Simulation summary

Calculations on the IrTe$_{2}$(1 0 0) surface (C2/m) (10.1 Å film) with optB88-vdW yield a specific surface energy of 0.78 J/m2.
Calculations on the Ag$_{3}$Au(11$\bar{2}$0) surface (R$\bar{3}$m) (7.2 Å film) with GGA-PBEsol yield a specific surface energy of 1.20 J/m2.
With DFT-LDA, we obtain for the Ge$_{4}$ScV(1 1 0) surface (F222) (6.6 Å film) (remark: doubtful: it includes the strain energy of another functional's geometry) a specific surface energy of 1.38 J/m2.
Calculations on the O$_{4}$SiTi(0 0 1) surface (P2/c) (4.5 Å film) with PBEsol+U (remark: doubtful: it includes the strain energy of another functional's geometry) yield a specific surface energy of 1.33 J/m2.
With GGA-PBEsol, we obtain for the CoGeNiSi(0 0 1) surface (P2$_{1}$) (9.1 Å film) a specific surface energy of 1.27 J/m2.
With PBE+D3(BJ), we obtain for the (10-10) surface of wurtzite CdSe (P63mc) (15.2 Å film) (remark: doubtful: it includes the strain energy of another functional's geometry) a specific surface energy of 0.48 J/m2.
Calculations on the (110) surface of bcc Fe (Im-3m) (5.9 Å film) with GGA-PBEsol yield a specific surface energy of 2.95 J/m2. Experimentally, Fe (Im-3m) has a mean surface energy of 2 J/m².
With DFT-LDA, we obtain for the Nb(1 1 0) surface (7.0 Å film) (remark: doubtful: it includes the strain energy of another functional's geometry) a specific surface energy of 2.47 J/m2. In experiments on Nb (Im-3m), the mean surface energy is 2.1 J/m² (high temperature, printed temperature unit doubtful).
With PET-OMAD-S (machine-learned potential), we obtain for the AuSn$_{2}$(0 0 1) surface (Pbca) (5.9 Å film) a specific surface energy of 0.51 J/m2.
Calculations on the hexagonal close-packed Tc(10$\bar{1}$0) surface (14.1 Å film) with r²SCAN+rVV10 (remark: doubtful: it includes the strain energy of another functional's geometry) yield a specific surface energy of 3.07 J/m2.
Calculations on the ClCsIRb(11$\bar{2}$0) surface (R3m) (5.1 Å film) with GGA-PBE yield a specific surface energy of 0.12 J/m2.
With GGA-PBEsol, we obtain for the (0 1 0) face of brookite (O$_{2}$Ti) (4.6 Å film) a specific surface energy of 0.79 J/m2. Experiment gives O2Ti (brookite, Pbca) a mean surface energy of 1 J/m² (calorimetry).
Calculations on the hexagonal Si$_{2}$W(11$\bar{2}$0) surface (7.6 Å film) with GGA-PBEsol yield a specific surface energy of 2.33 J/m2.
With PET-MAD-S 1.6 (machine-learned potential), we obtain for the (100) surface of monoclinic GaAlO3 (C2/m) (11.7 Å film) a specific surface energy of 0.83 J/m2.
With CHGNet 0.3.0+D3(BJ) (machine-learned potential), we obtain for the corundum-type In$_{2}$O$_{3}$(0001) surface (4.9 Å film) a specific surface energy of 1.06 J/m2.
With GGA-PBE, we obtain for the CdMgO$_{4}$Zn$_{2}$(11$\bar{2}$0) surface (P3m1) (8.4 Å film) a specific surface energy of 0.83 J/m2.
Calculations on the (10-11) surface of rhombohedral Bi (R-3m) (15.1 Å film) with SevenNet-0 (machine-learned potential) yield a specific surface energy of 0.19 J/m2. When Bi (phase not stated) is measured, the mean surface energy is 0.5 J/m² (513 K).
With GGA-PBEsol, we obtain for the (001) surface of Hf2Au (I4/mmm) (5.8 Å film) a specific surface energy of 2.88 J/m2.
Calculations on the D019 AlTi$_{3}$(0001) surface (11.5 Å film) with GGA-PBE (remark: doubtful: it includes the strain energy of another functional's geometry) yield a specific surface energy of 2.01 J/m2.
With GGA-PBE, we obtain for the Al$_{2}$GaLi$_{3}$O$_{6}$(0 1 0) surface (C2/m) (12.8 Å film) (remark: doubtful: it includes the strain energy of another functional's geometry) a specific surface energy of 1.89 J/m2.
With LAK, we obtain for the HfSiTe$_{4}$(1 1 0) surface (Cmc2$_{1}$) (11.4 Å film) (remark: doubtful: it includes the strain energy of another functional's geometry) a specific surface energy of 0.56 J/m2.
Calculations on the AsBiInSb(11$\bar{2}$0) surface (R3m) (6.2 Å film) with PET-OMat-S (machine-learned potential) yield a specific surface energy of 0.28 J/m2.
With r²SCAN, we obtain for the (1 0 0) face of arsenopyrite (AsFeS) (15.6 Å film) (remark: doubtful: it includes the strain energy of another functional's geometry) a specific surface energy of 1.20 J/m2.
Calculations on the Al$_{5}$GaN$_{6}$(10$\bar{1}$0) surface (P31m) (14.1 Å film) with GGA-PBEsol yield a specific surface energy of 2.45 J/m2.
Calculations on the ordered Ta$_{0.5}$Nb$_{0.5}$C(11$\bar{2}$0) surface (P$\bar{6}$m2) (6.1 Å film) with MACE-MPA-0 (machine-learned potential) yield a specific surface energy of 2.17 J/m2.
With GGA-PBEsol, we obtain for the (110) surface of HfWFe2 (P4/mmm) (8.5 Å film) (remark: doubtful) a specific surface energy of 2.37 J/m2.
Calculations on the HgSSeZn(11$\bar{2}$0) surface (R3m) (4.1 Å film) with GGA-PBE yield a specific surface energy of 0.17 J/m2.
Calculations on the (11-20) surface of CdNiO2 (P3m1) (9.8 Å film) with DFT-LDA yield a specific surface energy of 0.63 J/m2.
Calculations on the ordered GaP$_{0.5}$As$_{0.5}$(11$\bar{2}$0) surface (P3m1) (7.8 Å film) with DFT-LDA (remark: doubtful: it includes the strain energy of another functional's geometry) yield a specific surface energy of 0.76 J/m2.
With DFT-LDA, we obtain for the ilmenite-type LiNbO$_{3}$(0001) surface (R$\bar{3}$) (14.2 Å film) (remark: doubtful: it includes the strain energy of another functional's geometry) a specific surface energy of 0.36 J/m2.
With GGA-PBEsol, we obtain for the FeSb$_{2}$(0 1 0) surface (Pnnm) (16.1 Å film) (remark: doubtful) a specific surface energy of 1.28 J/m2.
Calculations on the (110) surface of B2 IrAl (Pm-3m) (10.5 Å film) with WC (remark: doubtful: it includes the strain energy of another functional's geometry) yield a specific surface energy of 2.02 J/m2.